Computed values

transition-state theory on rev-vdW-DF2//r²SCAN+rVV10 run on methylated amorphous SiO2 (a model of SiOCH), with 2.8 Si-CH3 and 1.4 OH per nm², carrying the product of O-H* + Ru(PhEt)(Et-chd) → O-Ru(PhEt)(Et-chd·H)*, reaction Ru(PhEt)(Et-chd·H)* + H2 → RuH(PhEt)* + Et-chd·H2, 1.45 nm² periodic slab, gas held at 10 Pa (remark: not checked against measurements; a higher saddle may lie on the way; a lower path may exist; an unconfirmed saddle; its electronic state is in doubt; one patch of a glass that a learned potential made; the slab may have a lower form; with estimated vibrations) finished: decadic logarithm of the rate coefficient in s⁻¹ for reaction out of the adsorbed state at 250 °C = -3.9
transition-state theory on rev-vdW-DF2//r²SCAN+rVV10 run on bare ruthenium(0001), reaction Hf(NMe2)4 → Hf(NMe2)3* + NMe2* (Hf(NMe2)4 = tetrakis(dimethylamido)hafnium) at a full inhibitor layer of bis(dimethylamino)dimethylsilane (bound by SiMe2(NMe2)2 → SiC6H17N2* + ½ H2; 1.9 per nm²), 1.57 nm² periodic slab, gas held at 10 Pa (remark: not checked against measurements; from a constrained structure, not a true saddle; the inhibitors move aside, over an unknown barrier; with estimated vibrations) finished: decadic logarithm of the rate coefficient in s⁻¹ for reaction out of the adsorbed state at 250 °C = -15.7